Computed values

With HSE, we obtain for monoclinic Ga3AlN4 (Cm, monoclinic) (remark: doubtful: it includes the strain energy of another functional's geometry) an AlN–GaN mixing energy (P63mc endmembers as reference) of 4.689 meV atom⁻¹.
Calculations on trigonal Ga7AlN8 (P3m1, trigonal) with HSE (remark: doubtful: it includes the strain energy of another functional's geometry) yield an AlN–GaN mixing energy (P63mc endmembers as reference) of 1.842 meV atom⁻¹.